Calculated properties

Compound  Method  Mass per unit volume [g/cm3]  Mean nearest-neighbour distance [Å]  Cell parameter a [Å]  Mean bond length between the V site and its 14 nearest neighbours [Å]  measured
A15 IrV3  PBEsol  10.84  2.434  4.729  2.748  a = 4.79 Å (A15)